We ran LAK on Ag2IrMg6 (P-3m1, no. 164) and found that its formation energy from the elements is -0.13 eV per atom.
When In2AlNSb2 (P3m1) is calculated with r²SCAN, the formation energy from the elements is -0.03 eV per atom.
We ran SOGGA on BeCu2GeSe2S2 (C2) and found that its formation energy from the elements is -0.41 eV per atom.
We ran SevenNet-0+D3(BJ) (machine-learned potential) on Zn2CaH3O3F3 (Cm, no. 8) and found that its formation energy from the elements is -2.01 eV per atom.